Calculations on tetragonal CoPb2 (I4/mcm) with HISS yield a density of states within about 0.4 eV of the Fermi level of 0.437 states/eV per atom.